Computed values

[HISS+SOC] Ta2Ru(001) (I4/mmm), 14.5 Å thick layer: work function = 4.2 eV
[PBEsol] Nb4BC (Fdd2): computed band gap Eg = 0.0 eV
[PBEsol] MgGeO3 ilmenite, phosphorus incorporated on the oxygen sublattice, on 1 of 24 sublattice sites: total magnetic moment per cell = 1 μ_B, highest spin moment of any atom = 0.390 μ_B
[r2SCAN] CuZnGaSe3 (Cm): lattice parameter a = 13.15 Å, unit-cell edge length b = 3.971 Å, c = 5.631 Å
[LDA] Ga6P5Sb (P3m1), neutral vacancy on the gallium sublattice (site 5 of 6), calculated in a cell of 48 atoms (remark: doubtful: the moment doesn't fit the electron count, so bands are partly filled on this k-mesh): computed occupied-unoccupied gap = 0.000 eV
[MN12-SX] K6AsBi (P-6m2): computed band gap Eg = 0.5 eV
[r²SCAN+SOC] Au8Cu3 (C2/m): average DOS within approximately ±0.4 eV of the Fermi level = 0.292 states/eV per atom
[r²SCAN+D3(BJ)] Nb2Pt2S6TeSe (Cm): B0 = 51 GPa
[HSE06] Cs2MoF6 (P-3m1) (remark: doubtful: the cell's symmetry or starting geometry may have kept it from a lower structure): computed largest energy gap near the Fermi level = 4.129 eV, computed occupied-unoccupied gap = 2.246 eV
[r2SCAN] AlSb(010) (Cm), 4.8 Å thick layer: work function = 3.9 eV [measured: AlSb (zincblende, F-43m): work function = 4.86 eV]
[HSE06] Ga6Al2N5As3 (P1), neutral gallium-on-arsenic antisite defect (site 2 of 3), vs. pure elements, 32 atoms/cell (remark: doubtful: it includes the strain energy of another functional's geometry): E_f = 1.8 eV
[r2SCAN] GaSF, cadmium incorporated on the gallium sublattice in a sheet, on 1 of 12 sublattice sites (remark: doubtful): E_vac − E_VBM = 8.5 eV